Within DFT (PBE), InAlSb2 (Cm) is found to have a lattice constant a of 6.431 Å, a lattice constant b of 5.746 Å, a lattice constant c of 6.407 Å, a density of 6.156 g/cm³, a mean distance to the nearest neighbour of 2.855 Å and a β of the conventional cell of 118.6 °.
Within Stillinger-Weber (force field), Hg2Cd4Se3Te3 (P3m1) (remark: without LO-TO splitting) is found to have a top optical phonon of 245 cm-1.
Zn3PbSn2P6 (P-4m2) (-1.2% biaxial strain in the (100) plane) was studied in DFT (PBE), where its volume equals 23.3 Å³/atom.
RbSrLaWO6 (F-43m) was studied in revPBE (remark: doubtful), where its hole mass (harmonic mean over directions) equals 2.118 m_e.